First-principles data

gaseous C4H7O (SMILES [CH]1CCCO1) was studied in ωB97M-V//ωB97X-D3(BJ) (remark: not checked against measurements; the ion is at best metastable), where its adiabatic electron affinity equals -0.18 eV.